First-principles data

Q: What does DFT-PBE give for a (11-20)-oriented CdSnS3 surface (#148) (t_film = 6.6 Å)?
A: The mean distance to the nearest neighbour is 2.484 Å, the distance between the film's outermost nuclei is 5.849 Å and the shortest distance between two atoms is 2.436 Å.

Task: estimate the DFT-PBE result for a (11-20)-oriented Al2AsBi surface (#156) (t_film = 8.6 Å).
Answer: mean distance to the nearest neighbour 2.535 Å, distance between the film's outermost nuclei 7.591 Å and shortest distance between two atoms 2.443 Å

Q: What does DFT-PBE give for a (010)-oriented ScAl3N4 surface (#8) (t_film = 4.8 Å)?
A: The mean distance to the nearest neighbour is 1.863 Å, the distance between the film's outermost nuclei is 3.494 Å and the shortest distance between two atoms is 1.807 Å.

Task: estimate the DFT-PBE result for a (110)-oriented TiVSi4 surface (#22) (t_film = 4.1 Å).
Answer: mean distance to the nearest neighbour 2.495 Å, distance between the film's outermost nuclei 2.349 Å and shortest distance between two atoms 2.447 Å

Task: estimate the DFT-PBE result for a (11-20)-oriented SnGeSeTe surface (#160) (t_film = 6.3 Å).
Answer: mean distance to the nearest neighbour 2.662 Å, distance between the film's outermost nuclei 4.254 Å and shortest distance between two atoms 2.562 Å

Q: What does r2SCAN+D3(BJ) give for a sheet of scandium chloride (#148) (layer number N = 1)?
A: The mean distance to the nearest neighbour is 2.492 Å, the height between the outermost atoms is 2.841 Å and the lattice constant a is 6.365 Å.

Q: What does DFT-PBEsol give for Na2TaNbO6 (#160) (remark: doubtful)?
A: The mean distance to the nearest neighbour is 2.040 Å.

Q: What does DFT-PBEsol give for a (110)-oriented HfTiN2 surface (#123) (t_film = 8.8 Å)?
A: The mean distance to the nearest neighbour is 2.101 Å, the distance between the film's outermost nuclei is 6.697 Å and the shortest distance between two atoms is 2.000 Å.

Task: estimate the DFT-r2SCAN result for a (111)-oriented cerium trialuminide surface (#221) (t_film = 19.9 Å).
Answer: mean distance to the nearest neighbour 2.964 Å, distance between the film's outermost nuclei 17.59 Å and shortest distance between two atoms 2.769 Å

Task: estimate the DFT (LDA) result for the (010) surface of K2PtS2 (Immm) (10.3 Å film).
Answer: mean distance to the nearest neighbour 2.628 Å, distance between the film's outermost nuclei 9.703 Å and shortest distance between two atoms 2.346 Å

Q: What does DFT-PBE give for the (11-20) surface of InAlN2 (P3m1) (5.0 Å film)?
A: The mean distance to the nearest neighbour is 1.915 Å, the distance between the film's outermost nuclei is 3.628 Å and the shortest distance between two atoms is 1.816 Å.

Task: estimate the DFT-PBE result for a (100)-oriented VOTe surface (#65) (t_film = 6.4 Å).
Answer: mean distance to the nearest neighbour 2.067 Å, distance between the film's outermost nuclei 5.628 Å and shortest distance between two atoms 1.715 Å

Task: estimate the DFT-PBEsol result for a (111) film of Mg3Sc (t ≈ 8 Å, outermost Mg atoms replaced with Al).
Answer: mean distance to the nearest neighbour 3.003 Å, height between the outermost atoms 5.018 Å and distance from a replaced site to the nearest atom of the rest of the film 2.976 Å

Q: What does DFT-r2SCAN give for a (010)-oriented In2AlAsSb2 surface (#44) (t_film = 19.8 Å)?
A: The mean distance to the nearest neighbour is 2.632 Å, the distance between the film's outermost nuclei is 18.17 Å and the shortest distance between two atoms is 2.546 Å.

Q: What does DFT-r2SCAN give for a (010)-oriented Ag2PdO2 surface (#71) (t_film = 6.8 Å)?
A: The mean distance to the nearest neighbour is 2.137 Å, the distance between the film's outermost nuclei is 4.671 Å and the shortest distance between two atoms is 2.037 Å.

Q: What does DFT-PBE give for a (001)-oriented barium orthostannate surface (#139) (t_film = 6.7 Å)?
A: The mean distance to the nearest neighbour is 2.313 Å, the distance between the film's outermost nuclei is 4.145 Å and the shortest distance between two atoms is 2.072 Å.